{"formula": "a-InZnO (In:Zn = 1:2)", "case": "Zn atom (bonded to 4 O; 3.92 Å from the defect) at an O vacancy (charge 0; the missing O was bonded to 2 In and 1 Zn; nearest metals Zn at 1.6 Å, In at 1.7 Å, In at 1.8 Å, In at 3.3 Å and Zn at 3.6 Å)", "xc": "LAK on r²SCAN geometries", "remark": "such values missed their lab check; a learned potential made the glass", "C_Q(⁶⁷Zn) [MHz]": 16.8}
{"formula": "a-GaZnO (Ga:Zn = 1:5)", "case": "Zn atom (bonded to 4 O at 1.92 to 2.03 Å), defect-free, quenched sample 6", "xc": "HSE06 on r²SCAN geometries", "remark": "such values missed their lab check; a learned potential made the glass", "C_Q(⁶⁷Zn) [MHz]": 11.2}
{"formula": "a-InZnO (In:Zn = 1:5)", "case": "Zn atom (bonded to 4 O; 3.82 Å from the defect) at interstitial H (charge -1; as a hydroxyl; nearest metals Zn at 2.2 Å, Zn at 2.3 Å, Zn at 2.4 Å, Zn at 2.4 Å and Zn at 2.5 Å)", "xc": "LAK on r²SCAN geometries", "remark": "such values missed their lab check; a learned potential made the glass; metals trap two of the electrons, and in HSE06 such forms are almost never as stable as charge +1; includes a lasting rearrangement of the glass", "C_Q(⁶⁷Zn) [MHz]": 23.5}
{"formula": "amorphous Ga-Zn oxide (Ga:Zn = 1:2)", "case": "Zn atom (bonded to 4 O at 1.93 to 1.96 Å), defect-free, quenched sample 7", "xc": "HSE06 on r²SCAN geometries", "remark": "such values missed their lab check; a learned potential made the glass", "C_Q(⁶⁷Zn) [MHz]": 8.8}
{"formula": "a-GaZnO (Ga:Zn = 1:1)", "case": "Zn atom (bonded to 3 O at 1.86 to 1.93 Å), defect-free, quenched sample 5", "xc": "HSE06 on r²SCAN geometries", "remark": "such values missed their lab check; a learned potential made the glass", "C_Q(⁶⁷Zn) [MHz]": 53.1}